Computed values

Crystal	Symmetry	Theory	Average electron effective mass [m0]
MgGeSb2	No. 33	PBE	0.05